Simulation summary

Formula, Space group, System, expt., Theory, Result
tetragonal ordered Nb₀.₂₅Ta₀.₇₅, P4/mmm, -, -, PET-MAD-S 1.6 (machine-learned potential), mean atomic volume 18.2 Å³/atom
NbZr2TiN4, P4/mmm, -, -, DFT (PBEsol), compression modulus 289 GPa
ZnTe, F-43m, +0.5% biaxial strain in the (001) plane, "unstrained ZnTe (zincblende, F-43m): hole mass 0.65 m_e", LAK, "mh* (harmonic average over directions) 0.234 m0; E_strain 0.940 meV/atom; average in-plane normal stress (+ tensile, − compressive) 0.305 GPa"
cubic Na₂S, -, -, -, DFT (PBE), calculated bandgap energy 2.43 eV